With GGA-PBEsol, we obtain for Ru_Fe in LiFeSn2O6 [C2/c, #15] (1 in 4) (remark: not the ground state) a total spin magnetic moment of the cell of 16 μB and a largest single-site spin moment (m_max) of 3.848 μB.
Calculations on the (11-20) surface of Fe3CoNi [R3m] (6.1 Å film) with GGA-PBEsol (remark: not the ground state) yield a magnetic moment of 2.1 μ_B/atom.
Calculations on CsRu2AsP [Cmcm, #63] with optB88-vdW yield a theoretical E_g of 0.0 eV.
Calculations on InGaAl2S6 [C2/c, #15] with GGA-PBEsol yield a theoretical largest eigenvalue gap in the neighborhood of the Fermi level of 1.241 eV and a theoretical gap between the highest occupied and lowest unoccupied levels of 1.241 eV.
With mBEEF, we obtain for a (110)-oriented slab of TaNbSi (about 9 Å thick ({112} on the underlying tetragonal axes), with W for the outermost Ta) an electronic density of states near the Fermi level (within about 0.2 eV) of 0.707 states/eV per atom.
Calculations on the (010) face of Sr2NiGe2 [C2/m, #12] (4.3 Å film) with r²SCAN yield an electronic density of states near the Fermi level (within about 0.2 eV) of 0.704 states/eV per atom.
Calculations on the (11-20) face of SrSnO3 [R-3c, #167] (11.5 Å film) with r2SCAN+D3(BJ)-ATM yield a theoretical E_g of 1.9 eV. In the lab, bulk SrSnO3 (perovskite, Pnma) shows an optical gap of 4.06 eV.
With GGA-PBEsol, we obtain for a (100) film of Ba2MgF6 (about 8 Å thick (on the ordered crystal's own axes)) a theoretical E_g of 6.0 eV.
With MEAM (force field), we obtain for V3Ni2 [I4/mmm, #139] (remark: without LO-TO splitting) a maximum zone-center phonon frequency (no LO-TO splitting) of 392 1/cm.
With MS1, we obtain for Te_S (site 2 of 2) in 4H-SnS2 (1 in 16) (remark: doubtful: it includes the strain energy of another functional's geometry) a substitutional energy of 0.8 eV.
Calculations on a (001)-oriented slab of Hf2Sn (about 14 Å thick, with Nb for the outermost Hf) with LDA yield a work function Φ of 4.0 eV.
Calculations on the (001) face of Ca2Ir2GaAl [C2/c, #15] (4.2 Å film) with MACE-MPA-0 (machine-learned potential) yield an E_surf of 0.9 J/m^2.